Calculations on MnPt₇ (space group I4/mmm) (on the lattice of TiPt7) with DFT (r2SCAN) yield a magnetic moment of 0.66 Bohr magnetons per atom.
With PET-OMAD-S (machine-learned potential), we obtain for Ta₄V₅ (space group I4/mmm) a VRH shear modulus G of 27.97 GPa, a Young's modulus (Voigt–Reuss–Hill average) of 79.59 GPa, a stiffness matrix element C11 of 241.1 GPa, a stiffness matrix element C12 of 134.3 GPa, a stiffness matrix element C13 of 136.6 GPa and a stiffness matrix element C33 of 245.7 GPa.
With MACE-MPA-0 (machine-learned potential), we obtain for PbGe₄Se₃Te₂ (space group I4mm) (remark: without LO-TO splitting) a highest-frequency Γ mode without LO–TO splitting of 199 1/cm.
Calculations on HfTi₂Fe₃Ir₃Ga₃ (space group Imm2) with HISS yield a theoretical band gap of 1.79 eV.
Calculations on CdBe4SSe4 (space group R3m) with DFT-PBEsol yield a theoretical minimum direct band gap of 1.363 eV.
Calculations on Li2MgCl4 (space group Cmmm) with rSCAN (remark: doubtful) yield a directionally averaged hole effective mass (harmonic mean) of 1.683 m0.
With DFT (LDA), we obtain for YbGa₂P₂ (space group P-3m1) (remark: 4f levels left out) a theoretical band gap of 0.00 eV.
With r2SCAN0+SOC, we obtain for InScBrI₃ (space group P1) (on the lattice of AuScBrI3) a theoretical minimum direct band gap of 2.672 eV.
Calculations on As₄Se₂S₃ (space group C2/c) with HSE06+D3(BJ) (remark: doubtful) yield an imaginary refractive index (589 nm) of 0.189.
Calculations on Ti₃TaAl₂C₂ (space group P-3m1) (on the lattice of Hf3TaAl2C2) with DFT (r2SCAN) yield an avg. NN distance r_NN of 2.394 angstrom and an average distance from the Ti site to its 3 nearest neighbors of 2.177 angstrom.
With vdW-DF, we obtain for Ca5B3O9F (space group Cm) an effective mass of electrons of 0.62 m0.
Calculations on C₇H₅N (phenyl cyanide) (space group Pc) with HSE06+D3 yield a theoretical minimum direct band gap of 4.650 eV and a directionally averaged hole effective mass (harmonic mean) of 5.782 m0.